CsCdIrF6 in Imma, element: Cs; a learned potential, harmonic, on a structure that the potential relaxed and DFT didn't; lowest optical phonon at Γ (negative if imaginary) by a learned potential -22 cm⁻¹; highest phonon at Γ without the LO shift by a learned potential 633 cm⁻¹; lowest phonon among the waves that double the cell (negative if imaginary) by a learned potential -56 cm⁻¹; most imaginary phonon (negative, or 0 if there is none) by a learned potential -56 cm⁻¹; top of the phonon spectrum by a learned potential 634 cm⁻¹